Computed values

Formula	Symmetry	Theory	D(E_F) [per eV per atom]
tetragonal Ge2Ta	I4/mmm, no. 139	DFT (r2SCAN)	0.25
tetragonal AgCu4Ga3Y2	P-4m2, no. 115	DFT (r2SCAN)	0.55
tetragonal AsHfPt5	P4/mmm, no. 123	DFT (r2SCAN)	0.36
monoclinic Cs2PaS4Y	P2/m, no. 10	r²SCAN+rVV10	0.52
tetragonal InLaY	I4mm, no. 107	DFT (r2SCAN)	0.58
ThSi2-type BaGe2	I41/amd	DFT (r2SCAN)	0.37
cubic HRu	Fm-3m, no. 225	DFT (r2SCAN)	0.54
orthorhombic Ba4Bi8Zn	Pmm2, no. 25	r²SCAN+rVV10	0.32
Sc3BrCl7	Cm	r²SCAN+rVV10	0.42
rhombohedral Au15In2Sr2	R-3m, no. 166	DFT (r2SCAN)	0.38
cubic Ir2Yb	Fd-3m, no. 227	DFT (r2SCAN)	1.95
Y2Ni3Ge4	Cmce	DFT (r2SCAN)	0.51